We ran optB88-vdW//rev-vdW-DF2 on the RuSi(110) surface in the CsCl structure, terminated by Ru and Si together, with adsorbed C atoms (surface cell area 0.97 nm²) (remark: not checked against measurements; the surface itself rearranges; at best metastable in rev-vdW-DF2) and found that its mean reaction energy per adsorbate for forming the adlayer from CH₄(g) and H₂(g), at 14.4 nm⁻² is 2.71 eV. When an In atom (bonded to 6 O; 3.48 Å from the defect) at an O vacancy holding one H (charge +1; as H on metal; the missing O was bonded to 4 In; nearest metals In at 2.1 Å, In at 2.2 Å, In at 2.6 Å, In at 3.0 Å and In at 3.5 Å) in amorphous In-Zn oxide (In:Zn = 2:1) is calculated with r²SCAN (remark: not checked against measurements; a learned potential made the glass; without the cell's charged background, about 0.2 eV higher per unit of positive charge; with the core hole its sign may differ), the initial-state contribution to the In 1s binding energy shift from the average over In atoms in the defect-free film is 0.06 eV and the initial-state In 1s core-level binding energy shift relative to the same atom in the defect-free structure is 0.05 eV. We ran DD-PBE0 on HSE06 geometries on an interstitial H atom (Hᵢ) in rutile TiO₂ (charge 0, spin 1/2, about C1 symmetry, nucleus: Ti with 6 O at 1.91 to 2.00 Å, 3.5 Å from the atom with the most spin) (remark: not checked against measurements; the sign means little, as η is near 1) and found that its e²qQ/h of ⁴⁷Ti is -12.2 MHz. When the gas-phase reaction Li(NMe2) → LiH + MeN=CH2 is calculated with ωB97M-V//PBE0-D3(BJ) (remark: not checked against measurements; the saddle lies below the separated products), the ΔH^‡(298 K), single step is 87.6 kJ/mol, the single-step Gibbs free energy barrier at 298 K and 1 bar is 85 kJ/mol, the single-step Gibbs free energy barrier at 500 K and 1 bar is 83 kJ/mol and the single-step Gibbs free energy barrier at 700 K and 1 bar is 80 kJ/mol.